(100) orthorhombic ordered In0.8Ga0.2P0.8As0.2 surface (Imm2, orthorhombic), 4.1 Å film
functional: PBEsol
surface energy per unit area: 0.56 J m⁻²

orthorhombic KSr2BiO5 (Immm, orthorhombic)
functional: evGW@r2SCAN
calculated bandgap: 3.91 eV

Gd3InO6 (Cmc21), neutral Gd interstitial, 40-atom cell
functional: SCAN+rVV10
total magnetic moment per cell: 90.03 μ_B
maximum local spin moment: 6.833 μ_B

tetragonal Ag6SiSO8 (I4_1/amd, tetragonal)
functional: HSE06
calculated largest energy gap near the Fermi level: 1.086 eV
calculated energy gap between occupied and unoccupied states: 0.922 eV

monoclinic Cs2CdAsH (P2_1/m, monoclinic)
functional: N12-SX
calculated min. direct gap: 2.163 eV

monoclinic InSnI3 (C2/m, monoclinic)
functional: PET-OMAD-S+D3(BJ) (machine-learned potential)
remark: doubtful: it relaxed to a cell whose proportions differ from the given one's by over 8%
heat of formation: -0.76 eV/atom

(110) tetragonal Zr4Al surface (I4/m, tetragonal), 19.8 Å film
functional: PBEsol
work function φ: 3.43 eV

(110) cubic AgInBi surface (F-43m, cubic), 12.0 Å film
functional: HSE06
work function φ: 4.24 eV